Simulation summary

According to HSE06, PdMoNbZr [F-43m, no. 216] has an electronic density of states near the Fermi level (within about 0.2 eV) of 0.693 states/eV per atom, an average v_F of 4.181 10⁵ m/s, a Hill shear modulus of 67.12 GPa, an E_VRH of 180.0 GPa, an elastic stiffness constant C11 of 276.3 GPa and an elastic stiffness constant C12 of 144.7 GPa. At the HSE06 level, VSe [P-6m2] shows an electronic density of states near the Fermi level (within about 0.2 eV) of 0.528 states/eV per atom. At the r²SCAN-L level, Co₂LaB₂ [Fddd, no. 70] shows an electronic density of states near the Fermi level (within about 0.2 eV) of 0.463 states/eV per atom. At the LDA (VWN) level, HfZn [P4/mmm] (on the lattice of TiZn) shows an electronic density of states near the Fermi level (within about 0.2 eV) of 0.694 states/eV per atom and an average v_F of 5.032 10⁵ m/s. According to r²SCAN, SbBN₂ [P-4m2, no. 115] (on the lattice of AlBN2) has an electronic density of states near the Fermi level (within about 0.2 eV) of 0.337 states/eV per atom and an average v_F of 4.204 10⁵ m/s. According to HSE06, Al₃Pd₄ [Immm, no. 71] has an electronic density of states near the Fermi level (within about 0.2 eV) of 0.291 states/eV per atom. According to HSE06, ZnLiZrHf [P4mm, no. 99] has an electronic density of states near the Fermi level (within about 0.2 eV) of 0.838 states/eV per atom and an average v_F of 2.830 10⁵ m/s. According to PBEsol, La₄P₃Se [I4/mmm, no. 139] (on the lattice of Y4P3Se) has an electronic density of states near the Fermi level (within about 0.2 eV) of 0.256 states/eV per atom. At the PBEsol level, In₂CuAg₃ [Pm, no. 6] (+1.5% shear strain between [001] and [010]) shows an electronic density of states near the Fermi level (within about 0.2 eV) of 0.266 states/eV per atom, a strain energy per atom of 0.512 meV atom⁻¹ and a shear stress of 0.561 GPa. At the HSE06 level, CoRhP [F-43m, no. 216] shows an electronic density of states near the Fermi level (within about 0.2 eV) of 0.286 states/eV per atom and an average v_F of 9.178 10⁵ m/s. At the WC level, Heusler SnPd₂Lu (+2.25% shear strain between [001] and [110]) shows an electronic density of states near the Fermi level (within about 0.2 eV) of 0.440 states/eV per atom and an average v_F of 5.732 10⁵ m/s. According to HSE06, WC-type tantalum nitride (+1.5% biaxial strain in the (10-10) plane) has an electronic density of states near the Fermi level (within about 0.2 eV) of 0.013 states/eV per atom, a strain energy per atom of 12.56 meV atom⁻¹ and a mean biaxial stress (tension positive) of 12.30 GPa.